Calculated properties

At the DFT-r2SCAN level, a-Zr52Co27Ti21 (remark: a learned potential made the glass) shows a ρ of 6.683 g cm⁻³, a mean coordination of 12.4, an average bond length of 2.962 Å and a formation energy E_f of -0.0414 eV atom⁻¹.
At the r2SCAN+rVV10 level, non-crystalline Zr0.63Hf0.25Lu0.12O1.53N0.27 (remark: a learned potential made the glass) shows a ρ of 7.016 g cm⁻³, a tensile modulus of 144 GPa, a mean cationic coordination number ⟨CN⟩ of 6.32, an average bond length of 2.151 Å and a formation energy E_f of -3.37 eV atom⁻¹.
According to a learned potential, non-crystalline SiO2-Al2O3-La2O3 (molar ratio 81:11.9:7.1) has a ρ of 2.797 g cm⁻³, an atomic density of 67.78 atoms/nm³ and a mean cationic coordination number of 4.357.
At the DFT-r2SCAN level, a-B30Fe70 (remark: a learned potential made the glass) shows a ρ of 7.148 g cm⁻³, a mean coordination of 12.0, an average bond length of 2.412 Å and a formation energy E_f of -0.0215 eV atom⁻¹.
At the r2SCAN+rVV10 level, non-crystalline HfO2-BaO-ZrO2-SiO2 (molar ratio 62:15:15:8) (remark: a learned potential made the glass) shows a ρ of 7.426 g cm⁻³, a tensile modulus of 112 GPa, a mean cationic coordination number ⟨CN⟩ of 6.29, an average bond length of 2.216 Å and a formation energy E_f of -3.61 eV atom⁻¹.
According to r2SCAN+rVV10, non-crystalline Ta2O5-La2O3 (molar ratio 69:31) (remark: a learned potential made the glass) has a ρ of 7.369 g cm⁻³, a tensile modulus of 85.7 GPa, a mean cationic coordination number ⟨CN⟩ of 6.32, an average bond length of 2.172 Å and a formation energy E_f of -3.29 eV atom⁻¹.
According to r2SCAN+rVV10, amorphous La56Nb36Hf8 oxide (remark: a learned potential made the glass) has a ρ of 5.983 g cm⁻³, a tensile modulus of 84.9 GPa, a mean cationic coordination number ⟨CN⟩ of 6.65, an average bond length of 2.302 Å and a formation energy E_f of -3.47 eV atom⁻¹.
At the DFT-r2SCAN level, a-W78Si22 (remark: a learned potential made the glass) shows a ρ of 16.00 g cm⁻³, a mean coordination of 12.5, an average bond length of 2.817 Å and a formation energy E_f of 0.213 eV atom⁻¹.